Calculated properties

Cs2K2OCl2 [I4/mmm] by r2SCAN+rVV10 → V/N 32.0 Å³ per atom